Simulation summary

r2SCAN+rVV10 gives rhombohedral rubidium indium actinium bromide (RbIn2AcBr6) (R3) a mean Bader charge (Rb) of 0.85 e, a mean Bader charge (In) of 0.73 e, a mean Bader charge (Ac) of 2.16 e and a mean Bader charge (Br) of -0.74 e.

r2SCAN+rVV10 gives orthorhombic barium cadmium sulfide (BaCdS2) (Pnma) a nearest neighbours (Cd–S) of 2.50 Å and a nearest neighbours (Ba–S) of 3.14 Å.

DFT (r2SCAN) gives tetragonal Hf-Ni-Zn compound Hf2Ni3Zn (P4mm) a unscreened plasma energy of free electrons of 3.52 eV, a least unscreened plasma energy over polarisations of 2.54 eV, a lowest plasmon of 14.86 eV, a sunlight absorbed by an opaque piece of 51 %, a daylight through a 10 nm film of 23 % and a width of hyperbolic range of 0.00 eV.

DFT (r2SCAN) gives tetragonal Ta-Ni-Ga compound TaNi9Ga2 (P4/mmm) an absorption of a small sphere in water (400 to 700 nm) of 13 μm²/μm³ and an absorption of a small sphere in water (700 to 1350 nm) of 2.3 μm²/μm³.

DFT (r2SCAN) gives tetragonal Pd-Au-Ga compound Pd6Au2Ga (P42/mnm) a nearest neighbours (Pd–Ga) of 2.59 Å and a nearest neighbours (Pd–Au) of 2.70 Å.

DFT (r2SCAN) gives hexagonal Lu5Si3B (P63/mcm) a nearest neighbours (Lu–B) of 2.50 Å and a nearest neighbours (Lu–Si) of 2.89 Å.

DFT (r2SCAN) predicts that tetragonal Nb-Ni-Pt compound NbNiPt5 (P4/mmm) has an interband ε2 (0.5 eV) of 39, an interband ε2 (0.75 eV) of 29, an interband ε2 (1 eV) of 34, an interband ε2 (1.25 eV) of 36, an interband ε2 (1.5 eV) of 28 and an interband ε2 (2 eV) of 30.

r2SCAN+rVV10 predicts that C12H17AlK4O18 (P-1) has a volume of 10.0 Å³/atom.

r2SCAN+rVV10 gives monoclinic IrHCl6 (C2/m) a nearest neighbours (H–Cl) of 1.56 Å and a nearest neighbours (Ir–Cl) of 2.28 Å.

DFT (r2SCAN) predicts that monoclinic Ca-Ni compound Ca5Ni4 (C2/m) has a mean Bader charge (Ca) of 1.23 e and a mean Bader charge (Ni) of -1.54 e.

DFT (r2SCAN) gives epsilon-NiIn a resistivity times mean free path along worst axis of 32.6 ×10⁻¹⁶ Ω m².

r2SCAN shifted to the HSE06 gap gives orthorhombic strontium aluminum oxide (Sr2Al6O11) (Pnnm) a refractive index at long wavelengths of 1.67, an electronic permittivity of 2.78, a refractive index at 589 nm of 1.68, a birefringence at long wavelengths of 0.012, a birefringence at 589 nm of 0.013 and a Abbe number of 66.